Computed values

| formula | symmetry | functional | remark | SnGe$_{2}$Si$_{5}$–SnC$_{2}$Si$_{5}$ mixing energy (Cm endmembers as reference) [meV per atom] |
|---|---|---|---|---|
| SnGeCSi$_{5}$ | Cm | r²SCAN+rVV10 | doubtful: it includes the strain energy of another functional's geometry | 131.9 |